DFT results

We ran transition-state theory on r²SCAN+rVV10 on the reaction Ge-S + H2O → Ge-OH + H-S of one molecule with one Ge-S bond in GeS2 with an amorphous structure (one typical bond, r = 2.22 Å, θ(Ge–S–Ge) = 100°, nearest neighbors of attacked Ge: 4 S, of leaving S: 2 Ge) (remark: not checked against measurements; a learned potential made the glass; rough, as the saddle's unstable mode wasn't resolved; a higher saddle may lie on the way; no tunnelling or back reaction) and found that its log10 prefactor (s⁻¹, incl. ZPE term, 25 °C) is 13.1, its log10 of the rate constant in s⁻¹ from the pre-reaction complex at 400 °C is 4.6, its log₁₀ of the pseudo-first-order rate constant per bond in s⁻¹, in equilibrium with gas at 1 bar and 400 °C is -1.0, its log10 prefactor (s⁻¹, incl. ZPE term, 400 °C) is 12.3, its log10 of the rate constant in s⁻¹ from the pre-reaction complex at 900 °C is 7.6 and its log₁₀ of the pseudo-first-order rate constant per bond in s⁻¹, in equilibrium with gas at 1 bar and 900 °C is 1.4. We ran transition-state theory on rev-vdW-DF2//r²SCAN+rVV10 on the reaction OH* + PhCOOH → C7H5O2* + H2O (PhCOOH = benzoic acid) on methylated amorphous SiO2 (a model of SiOCH), with 2.8 Si-CH3 and 1.4 OH per nm² (1.45 nm² cell, gas at 10 Pa) (remark: not checked against measurements; one patch of a glass that a learned potential made; the slab may have a lower form) and found that its Arrhenius activation energy for desorption of the gaseous product at 250 °C is 0.35 eV and its log10 k_des (k_des in s⁻¹) for the gaseous product at 250 °C is 11.2. We ran PBEsol + harmonic transition-state theory on rescaled r²SCAN geometries and vibrations on F migration by the interstitial mechanism in Ta2N (P-31m) (in the fastest direction, within the (001) plane, under 1 bar of F2, as if the solution stayed dilute and no compound formed) (remark: not checked against measurements; reaching this path from the most stable site may cost more) and found that its log10 P (permeability in atoms/m/s, T = 100 °C) is 6.8, its log10 P (permeability in atoms/m/s, T = 400 °C) is 11.6 and its log10 P (permeability in atoms/m/s, T = 800 °C) is 13.8. When an arsenic–gallium divacancy in GaAs (charge 0, atom: As with 3 Ga at 2.41 to 2.44 Å, 2.2 Å from the defect) is calculated with r²SCAN ΔSCF (remark: such values missed their lab check; one k-point can split like atoms by about 0.3 eV), the As 3d binding energy shift with respect to the pristine bulk is -0.76 eV, the initial-state term of ΔEB(As 3d) (defective minus perfect crystal) is -0.74 eV and the final-state relaxation contribution to the As 3d BE shift from the perfect-lattice value is -0.02 eV. When the Si(OH)3-OAs(OH)2 + HF reaction (aqueous, Si-O cleavage, As-doped oxide cluster model) (associative pathway, 3 additional explicit waters, etchant concentration 1 mol/L) is calculated with PBE0-D3(BJ)/SMD//B3LYP-D4 (remark: this method missed its lab check), the Gibbs energy of activation at 25 °C taken as the largest increase from the reactants or any preceding minimum is 48.9 kJ/mol and the per-bond log10 TST rate (rate in s⁻¹) for 1 M etchant at T = 25 °C is 4.2. We ran GGA-PBEsol on polar orthorhombic (Pca21) HfO2 with Ce on 6.25% of the cation sites ((001) film at +2% biaxial strain, one quasi-random Hf30Ce2O64 cell, uniform polarization reversal with the polar and spacer layers swapping roles) (remark: the same calculation in r2SCAN+rVV10 missed its lab check; real films switch at far lower fields) and found that its forward intrinsic coercive field (maximum-slope estimate from the switching path) is 21.7 MV/cm and its intrinsic coercive field from max. dE/dP along the path, backward switching is 22.0 MV/cm. We ran ωB97M-V/SMD//B3LYP-D4 with 12 explicit outer waters on [ZnF2(H2O)4](aq) ⇌ [ZnF2(OH)(H2O)]⁻(aq) + 2 H2O + H⁺(aq) (remark: this method missed its lab check; the method's mean absolute error on like measurements is 1.6 log units) and found that its −log Ka at 25 °C is 11.6 and its standard reaction free energy ΔG° at 25 °C is 66.4 kJ/mol. When the aqueous oxidation of the Ge-Si bond of GeH-Si at a corner of a ten-atom cage cut from silicon and capped with H, as on a (111) face, with Si elsewhere (a cluster model of SiGe) by peracetic acid (concerted oxidation pathway, an alternative to the lowest one located, 3 additional explicit waters, etchant concentration 1 mol/L) is calculated with ωB97M-V/SMD//B3LYP-D4 (remark: this method missed its lab check; ωB97M-V's barriers for Ge and SiGe are far above those from measured etch rates), the Gibbs energy of activation at 25 °C taken as the largest increase from the reactants or any preceding minimum is 116.5 kJ/mol. When nitrogen substituted on the oxygen site at the 180° domain wall on (100) in ferroelectric Pca2_1 HfO2 (with the tetragonal pattern reversed and the polar layers in register, charge -1, defect at (0.25, 0.75, 0.25) of the non-polar parent's cell, 3-fold O site, one defect per 51 Å² of wall, wall moving with oxygen crossing the cation plane) is calculated with LDA on r²SCAN+rVV10 geometries (remark: not checked against measurements; uncorrected for its images' field, which can attract the wall), the ΔE‡ of the domain-wall step through the defect, easier direction is 0.070 eV, the energy barrier for the DW to step through the point defect, hard direction of motion is 0.262 eV, the highest overall energy barrier for domain-wall motion past the defect in the easier direction is 0.203 eV and the highest overall energy barrier for domain-wall motion past the defect in the harder direction is 0.262 eV. When interstitial hydrogen near the interface between Si3N4 and Si(001) (1.0 Å into Si, measured from interface 1, 1 N bonds (q = +1), 1 Si bonds (q = -1)) is calculated with r²SCAN (remark: one site in one model; shallow levels aren't counted), the most stable defect charge state with the Fermi energy at the top of the silicon valence band is 1 e and the thermodynamically stable charge state for EF at the Si CBM is -1 e. We ran BEEF-vdW on rev-vdW-DF2 geometries on an ordered monolayer of the silanetriol C6H8O3Si (O-H* + R-Si(OH)3 → O-Si(OH)2R* + H2O, R = phenyl) on β-Si3N4(0001) (6.0 OH/nm², 6.0 NH/nm²) (remark: not checked against measurements; the silanes aren't cross-linked; a small difference, which magnifies errors) and found that its ΔE per added molecule (2.00 → 4.00 molecules/nm², ΔE < 0 favorable) is 0.1 eV. When gaseous CH3CF3 (name: 1,1,1-trifluoroethane) is calculated with ωB97X-D3(BJ), the zero-point energy is 1.435 eV, the harmonic wavenumber of the lowest-frequency vibration is 230 cm⁻¹ and the max. harmonic vib. freq. is 3189 cm⁻¹. We ran optB88-vdW//rev-vdW-DF2 on C2 on Al/Ir-terminated IrAl(110) (remark: the same calculation in rev-vdW-DF2 missed its lab check) and found that its reaction energy of formation from gaseous CH4 and gaseous H2 is 3.53 eV. We ran r²SCAN+rVV10//rev-vdW-DF2 on the reaction Ni(CO)4* → Ni(CO)3* + CO* on Al/Ni-terminated NiAl(110) precovered with 3.2 CH3 per nm² (0.94 nm² cell) (remark: the same calculation in rev-vdW-DF2 missed its lab check on clean surfaces' barriers) and found that its apparent activation barrier, referenced to the gas-phase reactant is -2.15 eV. When the gas-phase dissociation GeHFCl⁺ → GeHCl⁺ + F is calculated with ωB97M-V//ωB97X-D3(BJ) (remark: not checked against measurements), the 0 K dissociation energy is 4.62 eV. We ran r²SCAN ΔSCF on an In atom (with a share of the trapped electrons; neighbours O at 2.21, 2.21, 2.26, 2.30 and 2.37 Å; nearest metal In at 3.22 Å; 1.79 Å from the defect) at an O vacancy (charge 0; the missing O was bonded to 3 In; nearest metals In at 1.7 Å, In at 1.8 Å, In at 2.8 Å, In at 3.3 Å and In at 3.7 Å) in a-In-Zn-O (cation ratio In:Zn = 2:1) (remark: not checked against measurements; a learned potential made the glass) and found that its In 3d chemical shift in binding energy, referenced to the average of all In sites in the defect-free film is 0.02 eV. We ran HSE06 on r²SCAN geometries on an O atom (bonded to 2 In and 1 Zn; 3.03 Å from the defect) at an O vacancy holding one H (charge +1; as H on metal; the missing O was bonded to 4 In and 1 Zn; nearest metals Zn at 1.9 Å, In at 2.4 Å, In at 2.6 Å, In at 2.8 Å and In at 2.8 Å) in amorphous In-Zn oxide (In:Zn = 5:1) (remark: such values missed their lab check; a learned potential made the glass) and found that its ¹⁷O quadrupolar coupling constant C_Q is 5.26 MHz. When an isolated Cl⁰–K⁰ atom pair (lowest state found, referenced to the free atoms) is calculated with scalar-relativistic Hartree-Fock (remark: not checked against measurements), the V(r = 0.45 Å) is 1025.0 eV, the V(r = 0.5 Å) is 775.3 eV, the V(r = 0.6 Å) is 478.4 eV, the V(r = 0.7 Å) is 316.2 eV, the V(r = 0.8 Å) is 213.8 eV and the V(r = 0.9 Å) is 139.9 eV. We ran PW6B95-D3(BJ)//ωB97X-D3(BJ) on MoCl4 + SiH2I2 → MoCl3I + SiH2ClI (gas-phase ligand exchange) (remark: not checked against measurements) and found that its enthalpy of activation at 298 K (triplet pathway, from separated reactants) is 49.8 kJ/mol. We ran r²SCAN ΔSCF on r²SCAN+rVV10 geometries on a surface O atom (bonded to 3 Hf, and to Hf of the adsorbate; 1.3 Å below the adsorbate-free surface's top heavy atom) beside the adsorbed product of the step O-Hf(OMe)3* + H2O → O-Hf(OH)(OMe)2* + MeOH (earlier: Hf(OMe)4 monomer binds at O-H and loses OMe as MeOH) on hydroxylated (-111) face of monoclinic-phase HfO2 bearing 2.3 terminal and 2.3 bridging OH groups per square nanometer (surface coverage 0.76 nm⁻²) (remark: its lab check passed, but had no case like this; the product may have lower forms) and found that its BE(O 1s) relative to E_vac of the surface prior to adsorption (single-line experimental calibration) is 535.34 eV, its O 1s binding energy shift relative to the substrate peak is 0.13 eV, its O 1s initial-state shift vs. the substrate line is -0.03 eV and its final-state contribution to the O 1s core-level shift relative to the substrate peak is 0.16 eV. When Si-O bond breaking by F⁻(aq) in SiO2 modeled as a Si(OSiH3)3-OH cluster (associative pathway, 3 additional explicit waters, etchant concentration 1 mol/L) is calculated with DLPNO-CCSD(T)/CBS//B3LYP-D4 plus ωB97M-V/SMD solvation (remark: this method missed its lab check; the change with temperature is unreliable), the per-bond log10 TST rate (rate in s⁻¹) for 1 M etchant at T = 80 °C is -3.4. When CaZnSn (P63/mmc) (r2SCAN structure) is calculated with HSE06 + Boltzmann transport with a constant relaxation time (remark: the same calculation in r2SCAN missed its lab check on Hall coefficients for a constant mean free path; its Fermi surface is small, so slight doping could change this greatly; the mean Hall coefficient's sign depends on the scattering that is assumed; so anisotropic that a polycrystal's value can lie far from the mean), the ordinary RH (B ∥ a, B → 0, 295 K) is 120 ×10⁻¹⁰ m³/C, the low-field ordinary Hall coefficient RH at 295 K for B ∥ c is 175 ×10⁻¹⁰ m³/C and the direction-averaged initial slope dρ_H/dB of the ordinary Hall resistivity at 295 K (negative if electron-like) is 138 ×10⁻¹⁰ m³/C. When polar orthorhombic (Pca21) HfO2 with Sr on 3.12% of the cation sites and compensating vacancies on 1.56% of the O sites ((111) film at +1% biaxial strain, one quasi-random Hf31SrO63 cell, uniform polarization reversal with the polar and spacer layers swapping roles) is calculated with GGA-PBEsol (remark: not checked against measurements), the energy difference between the reversed and initial states at fixed dopant positions is 16.3 meV per formula unit and the spontaneous polarization Ps (half the switched charge along c) is 48.2 μC cm⁻². When gaseous MoO(OMe)2 (name: dimethoxooxomolybdenum) is calculated with ωB97M-V//ωB97X-D3(BJ), the Mo 4d component of the MO hosting the attached electron after geometry relaxation of the anion is 64 %, the Mo 5s component of the MO hosting the attached electron after geometry relaxation of the anion is 30 %, the O 2p component of the MO hosting the attached electron after geometry relaxation of the anion is 4 % and the rms radius of the added electron's orbital at the anion equilibrium geometry is 1.7 Å. When the reaction Ru(PF3)2* → Ru(PF3)* + PF3* on Ru/Si-terminated CsCl-type RuSi(110) is calculated with harmonic transition-state theory on rev-vdW-DF2 (remark: this method missed its lab check on barriers; an earlier saddle may be higher), the log10 of the forward rate constant in s⁻¹ at 200 °C is -0.7, the log10 of the forward rate constant in s⁻¹ at 300 °C is 1.7, the log10 of the forward rate constant in s⁻¹ at 400 °C is 3.3 and the log10 kb (s⁻¹ per site, unit coverages) at 300 °C is 4.2. When interstitial H near the interface of HfO2 on In-terminated InP(001) (0.1 Å into the amorphous HfO2 from interface 2, the lower cation-terminated (001) face of InP against HfO2, bonded to 1 O at charge +1, bonded to 1 O at charge -1) is calculated with HSE (remark: one site in one model; the H stays a proton, with its electrons on the stack's own atoms), the total spin magnetic moment (q = 0) is 1 μ_B, the length of the shortest bond formed by the H atom, with O, charge state 0 is 0.967 Å, the IAO atomic charge of H for the defect in charge state 0 is 0.38 e and the peak single-atom spin from Hirshfeld population analysis, on In, in the 0 charge state is 0.26 μ_B. We ran HSE06 on r²SCAN geometries on Sc-doped InAs (F-43m, 6.25% of In sites substituted, 1.1×10²¹ cm⁻³) (periodically repeated neutral impurity, at the pure host's r2SCAN+rVV10 lattice constants, SOC not included) (remark: not checked against measurements) and found that its mean energy of the lowest Sc d level in the conduction band (above the valence band edge) is 2.30 eV, its bottom of the lowest Sc d level in the conduction band (above the valence band edge) is 2.28 eV, its top of the lowest Sc d level in the conduction band (above the valence band edge) is 2.32 eV, its filling of the lowest Sc d level in the conduction band is 0.0 % and its share on Sc of the lowest Sc d level in the conduction band is 52 %. When COH/C54-TiSi2(131) (Si/Ti-terminated, axis convention a < b < c) is calculated with r²SCAN+rVV10//rev-vdW-DF2 (remark: the same calculation in rev-vdW-DF2 missed its lab check), the energy of formation from CH4(g), H2O(g) and H2(g) is 1.70 eV. We ran RPBE//rev-vdW-DF2 on *TiCl2 → *TiCl + *Cl on the N/Ti-terminated TiN(100) facet (remark: this method puts whole depositions too far uphill) and found that its ΔE_rxn (species adsorbed separately) is 1.32 eV. We ran r²SCAN+rVV10 on perovskite SrTiO3 with 1 Ti replaced by Hf in a supercell of 4 formula units ((001) film coherently strained to SrMoO3, space group P1) (remark: not checked against measurements; for one orientation of the dopants) and found that its VBM O fraction is 0.97, its Ti contribution to the conduction band minimum is 0.90 and its O contribution to the conduction band minimum is 0.08. When the gas-phase dissociative electron attachment e⁻ + SiMe3Cl → SiMe2Cl + CH3⁻ is calculated with ωB97M-V//ωB97X-D3(BJ) (remark: not checked against measurements), the thermodynamic threshold (T = 0 K) is 3.98 eV. We ran r²SCAN with HSE06 band edges on a Ga-on-Nb substitution in rhombohedral LiNbO3 (No. 161) (using elemental reference phases for the atomic chemical potentials) (remark: not checked against measurements) and found that its formation energy for EF in the middle of the band gap is 5.66 eV and its favoured charge state with the Fermi energy at the middle of the band gap is -2 e.